Computed values

Calculations on Sr2FeAgO6 [R-3, rhombohedral] with PBEsol+SOC yield a net moment of 0.35 μB/atom.
With PBEsol+SOC, we obtain for RuCo5 [Cmmm] a net moment of 1.40 μB/atom.
Calculations on RbVCl3 [P6_3/mmc, hexagonal] (lattice fixed to that of CsVCl3) with PBEsol yield a net moment of 0.48 μB/atom.
Calculations on VCo3Al2 [P4/mmm, tetragonal] (uniaxial ε_[001] = +2.4%, ε_⊥ = 0) with TASK yield a net moment of 0.38 μB/atom.